According to HSE06 ΔSCF, an In atom (bonded to 4 O at 1.99 to 2.23 Å; 2.6 Å from the defect's centre; 7.2 Å into the amorphous In3GaZn2O8 from the other interface) at an O vacancy (charge +2; 5.2 Å into the amorphous In3GaZn2O8 from the interface) in a stack of all-amorphous Al2O3-on-In3GaZn2O8 stack (remark: atoms' shifts narrowly missed their lab check; one small model of the interface; includes a wider rearrangement of the stack) has a defect-induced shift in the In 3d binding energy of the same atom of 0.86 eV. At the PBEsol ΔSCF on r²SCAN geometries level, In_{Cd}-Na_{Cd} in zinc-blende CdTe [#216] (charge 0, atom: In with 4 Te at 2.78 to 2.84 Å, part of the defect) (remark: such values missed their lab check, which had only other elements) shows an In 3d core-level binding energy shift relative to substitutional In on the Cd site in charge state +1 of -0.27 eV. According to LAK ΔSCF on r²SCAN geometries, an In atom (with a share of the trapped electrons; neighbours O at 2.23, 2.23, 2.25 and 2.41 Å; nearest metal In at 2.98 Å; 1.84 Å from the defect) at an O vacancy holding one H (charge -1; as H on metal; the missing O was bonded to 3 In; nearest metals In at 1.7 Å, In at 1.8 Å, In at 2.2 Å, Zn at 3.1 Å and In at 3.2 Å) in amorphous InGaZnO4 (remark: not checked against measurements; a learned potential made the glass; it may ionize in a larger cell; metals trap two of the electrons, and in HSE06 such forms are almost never as stable as charge +1; without the cell's charged background, about 0.2 eV higher per unit of positive charge) has an In 3d chemical shift in binding energy, referenced to the average of all In sites in the defect-free film of -0.54 eV. According to HSE06 ΔSCF on r²SCAN geometries, an In atom (neighbours O at 2.03, 2.06, 2.08, 2.11 and 2.36 Å; nearest metal Ga at 3.05 Å) in amorphous oxide with a metal composition of In:Ga:Zn = 1:4:1 (quenched structure 3, no defects) (remark: not checked against measurements; a learned potential made the glass) has an In 3d chemical shift in binding energy, referenced to the average of all In sites in the defect-free film of -0.43 eV. According to r²SCAN ΔSCF, an In atom (neighbours O at 2.12, 2.15, 2.18, 2.26 and 2.34 Å; H at 1.90 Å; nearest metal In at 3.22 Å; 1.9 Å from the defect) at two interstitial H from a split H2 (charge 0; as one H on metal and a hydroxyl; the metals nearest to either H are In at 1.9 Å, In at 2.4 Å, Ga at 2.4 Å, In at 2.5 Å and In at 2.9 Å) in amorphous In-Ga oxide (In:Ga = 3:1) (remark: not checked against measurements; a learned potential made the glass) has an In 3d chemical shift in binding energy, referenced to the average of all In sites in the defect-free film of -0.04 eV. At the r²SCAN ΔSCF on HSE06 geometries level, an In atom (bonded to 5 O at 2.05 to 2.23 Å and 1 F at 2.20 Å; bonded to the added F; 2.6 Å into the amorphous InGaZnO4 from the interface) at an O vacancy with added F (charge +1; 3.5 Å into the amorphous InGaZnO4 from the interface) in a stack of model 2 of the amorphous SiO2/amorphous InGaZnO4 heterostructure (remark: atoms' shifts narrowly missed their lab check; one small model of the interface) shows a core-level shift (CLS) of In 3d from its mean binding energy inside the pristine (defect-free) amorphous InGaZnO4 of 0.73 eV. According to HSE06 ΔSCF on r²SCAN geometries, an In atom (neighbours O at 2.09, 2.13, 2.16 and 2.19 Å; H at 1.84 Å; nearest metal In at 3.19 Å; 1.84 Å from the defect) at an O vacancy with one H 2.5 Å away (charge -1; as H on metal; the missing O was bonded to 3 In; the metals nearest to the vacant site are In at 1.7 Å, In at 2.0 Å, In at 2.5 Å, In at 3.3 Å and In at 4.0 Å) in amorphous In2O3 (remark: not checked against measurements; a learned potential made the glass; it may ionize in a larger cell; metals trap two of the electrons, and in HSE06 such forms are almost never as stable as charge +1; without the cell's charged background, about 0.2 eV higher per unit of positive charge) has an In 3d chemical shift in binding energy, referenced to the average of all In sites in the defect-free film of 0.04 eV. At the LAK ΔSCF on r²SCAN geometries level, an In atom (with a share of the trapped electrons; neighbours O at 2.16, 2.16, 2.20 and 2.29 Å; nearest metal Ga at 2.91 Å; 1.46 Å from the defect) at an O vacancy (charge 0; the missing O was bonded to 2 In and 1 Ga; nearest metals In at 1.5 Å, In at 1.8 Å, Ga at 2.2 Å, In at 3.6 Å and Ga at 3.7 Å) in amorphous oxide with a metal composition of In:Ga:Zn = 3:2:1 (remark: not checked against measurements; a learned potential made the glass; the structure isn't a minimum in HSE06) shows an In 3d chemical shift in binding energy, referenced to the average of all In sites in the defect-free film of -0.31 eV. According to r²SCAN ΔSCF, a metal with a share of the trapped electrons at an O vacancy (charge 0) in amorphous In-Ga-Zn oxide (In:Ga:Zn = 4:1:1) (remark: not checked against measurements; a learned potential made the glass; some sites may ionize in a larger cell; some sites aren't minima in HSE06; some sites include a lasting rearrangement of the glass) has a ΔE_B(In 3d) relative to the In average in the defect-free film (mean of the 7 sites coordinated to 5 O) of -0.20 eV. According to r²SCAN ΔSCF, an In atom (neighbours O at 2.18, 2.19, 2.22, 2.23 and 2.37 Å; H at 1.76 Å; nearest metal Ga at 3.11 Å; 1.76 Å from the defect) at interstitial H (charge -1; as H on metal; nearest metals In at 1.8 Å, Ga at 2.9 Å, Ga at 3.0 Å, Ga at 3.2 Å and Ga at 3.3 Å) in amorphous In-Ga oxide (In:Ga = 1:1) (remark: not checked against measurements; a learned potential made the glass; usually not the lowest form at this charge; without the cell's charged background, about 0.2 eV higher per unit of positive charge) has an In 3d chemical shift in binding energy, referenced to the average of all In sites in the defect-free film of -0.67 eV. According to r²SCAN ΔSCF, an In atom (neighbours O at 2.03, 2.05, 2.07 and 2.07 Å; nearest metal Zn at 3.27 Å; 2.26 Å from the defect) at an O vacancy (charge +2; the missing O was bonded to 2 In, 1 Ga and 1 Zn; nearest metals Ga at 2.1 Å, In at 2.3 Å, Zn at 2.6 Å, In at 3.1 Å and Zn at 3.3 Å) in amorphous In-Ga-Zn oxide (In:Ga:Zn = 1:2:1) (remark: not checked against measurements; a learned potential made the glass; without the cell's charged background, about 0.2 eV higher per unit of positive charge) has an In 3d chemical shift in binding energy, referenced to the average of all In sites in the defect-free film of 0.57 eV. At the HSE06 ΔSCF on r²SCAN geometries level, an In atom (neighbours O at 2.02, 2.05, 2.07 and 2.16 Å; nearest metal Zn at 2.84 Å; 2.59 Å from the defect) at an O vacancy (charge +2; the missing O was bonded to 3 In and 1 Zn; nearest metals In at 2.5 Å, In at 2.6 Å, Zn at 2.7 Å, In at 2.9 Å and In at 3.4 Å) in amorphous In-Ga-Zn oxide (In:Ga:Zn = 3:1:1) (remark: not checked against measurements; a learned potential made the glass; without the cell's charged background, about 0.2 eV higher per unit of positive charge) shows an In 3d chemical shift in binding energy, referenced to the average of all In sites in the defect-free film of 0.57 eV. At the r²SCAN ΔSCF level, an In atom (with a share of the trapped electrons; neighbours O at 2.14, 2.16, 2.17 and 2.22 Å; nearest metal In at 2.93 Å; 1.98 Å from the defect) at an O vacancy (charge 0; the missing O was bonded to 2 In and 1 Zn; nearest metals In at 2.0 Å, In at 2.1 Å, Zn at 2.6 Å, Zn at 2.8 Å and Zn at 3.4 Å) in non-crystalline In-Zn oxide of metal composition In:Zn = 1:3 (remark: not checked against measurements; a learned potential made the glass; it may ionize in a larger cell) shows an In 3d chemical shift in binding energy, referenced to the average of all In sites in the defect-free film of -0.52 eV. According to HSE06 ΔSCF on r²SCAN geometries, an In atom (neighbours O at 2.12, 2.17, 2.19, 2.20, 2.22 and 2.36 Å; nearest metal Zn at 3.02 Å) in non-crystalline In-Zn oxide of metal composition In:Zn = 1:1 (quenched structure 6, no defects) (remark: not checked against measurements; a learned potential made the glass) has an In 3d chemical shift in binding energy, referenced to the average of all In sites in the defect-free film of -0.07 eV. At the HSE06 ΔSCF on r²SCAN geometries level, a metal with a share of the trapped electrons at interstitial H (charge -1; with two electrons trapped on metals) in amorphous oxide with a metal composition of In:Ga:Zn = 10:1:1 (remark: not checked against measurements; a learned potential made the glass; without the cell's charged background, about 0.2 eV higher per unit of positive charge; most sites may ionize in a larger cell; some sites aren't minima in HSE06; most sites include a lasting rearrangement of the glass; most sites are probably less stable than at charge +1) shows an average In 3d chemical shift at 43 indium sites from the mean indium binding energy in the defect-free film of -0.38 eV, an In 3d XPS binding-energy shift from the element's average in the defect-free film (lowest of 43 sites occupied by In) of -1.05 eV, a highest indium 3d binding-energy shift among the 43 sites occupied by indium, with that element's mean in the defect-free film taken as zero of -0.03 eV, a ΔE_B(In 3d) relative to the In average in the defect-free film (mean of the 9 sites coordinated to 3 O) of -0.47 eV, a ΔE_B(In 3d) relative to the In average in the defect-free film (mean of the 27 sites coordinated to 4 O) of -0.33 eV and a ΔE_B(In 3d) relative to the In average in the defect-free film (mean of the 7 sites coordinated to 5 O) of -0.47 eV. According to LAK ΔSCF on r²SCAN geometries, an In atom (with a share of the trapped electrons; neighbours O at 2.08, 2.10, 2.11 and 2.20 Å; nearest metal In at 2.86 Å; 2.07 Å from the defect) at an O vacancy (charge 0; the missing O was bonded to 2 In and 1 Zn; nearest metals In at 1.8 Å, Zn at 2.0 Å, In at 2.1 Å, In at 3.5 Å and Ga at 3.5 Å) in amorphous oxide with a metal composition of In:Ga:Zn = 4:2:3 (remark: not checked against measurements; a learned potential made the glass) has an In 3d chemical shift in binding energy, referenced to the average of all In sites in the defect-free film of -0.33 eV. At the HSE06 ΔSCF on r²SCAN geometries level, an In atom (neighbours O at 2.05, 2.08, 2.09, 2.14 and 2.29 Å; nearest metal Ga at 3.03 Å; 2.59 Å from the defect) at an O vacancy (charge +2; the missing O was bonded to 1 In, 1 Ga and 1 Zn; nearest metals Zn at 1.8 Å, Ga at 2.0 Å, In at 2.6 Å, In at 3.3 Å and In at 3.4 Å) in amorphous oxide with a metal composition of In:Ga:Zn = 3:1:2 (remark: not checked against measurements; a learned potential made the glass; the structure isn't a minimum in HSE06; without the cell's charged background, about 0.2 eV higher per unit of positive charge) shows an In 3d chemical shift in binding energy, referenced to the average of all In sites in the defect-free film of 0.33 eV. According to LAK ΔSCF on r²SCAN geometries, an In atom (with a share of the trapped electrons; neighbours O at 2.09, 2.13, 2.15, 2.59 and 2.64 Å; nearest metal Ga at 2.57 Å; 3.07 Å from the defect) at an O vacancy holding one H (charge -1; as H on metal; the missing O was bonded to 1 In and 3 Ga; nearest metals Ga at 1.4 Å, Ga at 2.0 Å, Ga at 2.3 Å, In at 3.1 Å and Ga at 3.3 Å) in non-crystalline In-Ga oxide of metal composition In:Ga = 1:2 (remark: not checked against measurements; a learned potential made the glass; metals trap two of the electrons, and in HSE06 such forms are almost never as stable as charge +1; without the cell's charged background, about 0.2 eV higher per unit of positive charge) has an In 3d chemical shift in binding energy, referenced to the average of all In sites in the defect-free film of -0.40 eV. According to PBEsol ΔSCF on r²SCAN geometries, In_{Ga}-H_{i} in wurtzite GaN [#186] (charge +1, atom: In with 4 N at 2.08 to 2.23 Å, part of the defect) (remark: such values missed their lab check, which had only other elements) has an In 3d core-level binding energy shift relative to substitutional In on the Ga site in charge state 0 of 0.96 eV. According to HSE06 ΔSCF on r²SCAN geometries, an In atom (neighbours O at 2.06, 2.07, 2.15, 2.17 and 2.62 Å; nearest metal Ga at 2.93 Å; 2.51 Å from the defect) at an O vacancy (charge +2; the missing O was bonded to 1 In, 1 Ga and 2 Zn; nearest metals Ga at 2.2 Å, Zn at 2.2 Å, Zn at 2.3 Å, In at 2.5 Å and Zn at 2.9 Å) in amorphous oxide with a metal composition of In:Ga:Zn = 1:3:6 (remark: not checked against measurements; a learned potential made the glass; without the cell's charged background, about 0.2 eV higher per unit of positive charge) has an In 3d chemical shift in binding energy, referenced to the average of all In sites in the defect-free film of 0.69 eV. At the r²SCAN ΔSCF level, an In atom (with a share of the trapped electrons; neighbours O at 2.09, 2.22, 2.26, 2.45 and 2.47 Å; nearest metal Zn at 2.65 Å; 5.4 Å from the defect) at an O vacancy holding one H (charge -1; as H on metal; the missing O was bonded to 1 Ga and 3 Zn; nearest metals Ga at 1.8 Å, Zn at 1.9 Å, Zn at 2.5 Å, Zn at 2.9 Å and Zn at 3.3 Å) in amorphous oxide with a metal composition of In:Ga:Zn = 2:1:3 (remark: not checked against measurements; a learned potential made the glass; it may ionize in a larger cell; metals trap two of the electrons, and in HSE06 such forms are almost never as stable as charge +1; without the cell's charged background, about 0.2 eV higher per unit of positive charge) shows an In 3d chemical shift in binding energy, referenced to the average of all In sites in the defect-free film of -1.12 eV. At the r²SCAN ΔSCF level, an In atom (neighbours O at 1.99, 2.03, 2.07 and 2.16 Å; nearest metal Zn at 3.16 Å; 2.38 Å from the defect) at an O vacancy (charge +2; the missing O was bonded to 3 In and 1 Ga; nearest metals In at 2.4 Å, In at 2.5 Å, Ga at 2.6 Å, In at 2.8 Å and Zn at 3.4 Å) in amorphous In-Ga-Zn oxide (In:Ga:Zn = 5:1:6) (remark: not checked against measurements; a learned potential made the glass; without the cell's charged background, about 0.2 eV higher per unit of positive charge) shows an In 3d chemical shift in binding energy, referenced to the average of all In sites in the defect-free film of 0.11 eV.